DFT results

[r²SCAN] CeNi2As2 (I4/mmm, No. 139), (116) facet: workfunction = 3.65 eV
[r²SCAN] Mo2RhB2 (Pnnm, No. 58), (110) facet: workfunction = 4.23 eV
[r²SCAN] Zr6Sb2N (C2/m, No. 12), (101) facet: workfunction = 3.64 eV
[r²SCAN] PrEu2 (I4/mmm, No. 139), (001) facet: workfunction = 2.71 eV
[r²SCAN] LaPt2B (P6_222, No. 180), (11-22) facet: workfunction = 3.45 eV
[r²SCAN] TmPt2Si (Pnma), (110) surface: workfunction = 4.29 eV
[r²SCAN] Zr6RuO (P-1, No. 2), (110) facet: workfunction = 3.17 eV
[r²SCAN] LaPdCd2 (Cmcm, No. 63), (170) facet: workfunction = 3.23 eV
[r²SCAN] Er2PdSi3 (P6/mmm, No. 191), (20-21) facet: workfunction = 3.88 eV
[r²SCAN] Ti4VN4 (I4/m, No. 87), (310) facet: workfunction = 2.95 eV
[r²SCAN] Co2AlSi (Fm-3m), (211) surface: workfunction = 4.53 eV
[r²SCAN] ZrV5C6 (C2/m, No. 12), (131) facet: workfunction = 3.87 eV
[r²SCAN] Fe4Ni5 (I4/mmm), (001) surface: workfunction = 4.44 eV
[r²SCAN] Y3Mg2Pd3 (Cmcm, No. 63), (041) facet: workfunction = 3.47 eV
[r²SCAN+rVV10] LiSn4Se5 (I4/m), (110) surface: workfunction = 4.58 eV
[r²SCAN] Ca7Ge3N2 (I4/mmm, No. 139), (001) facet: workfunction = 3.33 eV
[r²SCAN] Mn3CoSi (P2_13, No. 198), (210) facet: workfunction = 4.19 eV
[r²SCAN] MgPd6Sb (P4/mmm), (100) surface: workfunction = 4.60 eV
[r²SCAN] HfOsAs (F-43m, No. 216), (100) facet: workfunction = 3.63 eV
[r²SCAN] MgTi2N3 (Pnma, No. 62), (101) facet: workfunction = 2.69 eV
[r²SCAN] Sc12Co6In (Im-3, No. 204), (100) facet: workfunction = 3.14 eV
[r²SCAN] SmRhBi (Pnma, No. 62), (010) facet: workfunction = 3.81 eV
[r²SCAN] Nb3Pd (Pm-3n), (221) surface: workfunction = 3.90 eV
[r²SCAN] CaPtIn2 (Cmcm, No. 63), (010) facet: workfunction = 3.03 eV